* TiMnRuSn [I-4m2]: r²SCAN total magnetic moment per atom 0.00 μB per atom